Calculations on a defect pair of a missing O atom and La on the Hf site in monoclinic hafnia (charge +2, spin 1/2, on the O site with 3 Hf at a mean 2.08 Å, about C1 symmetry, nucleus: Hf with 6 O at 1.98 to 2.13 Å, 2.13 Å from the atom with the most spin) with hybrid DFT (HSE06) (remark: the isotropic part lacks core polarization) yield an isotropic ¹⁷⁷Hf hyperfine coupling a of -23.8 MHz and an axial ¹⁷⁷Hf hyperfine coupling b (A∥ = a + 2b) of -0.41 MHz.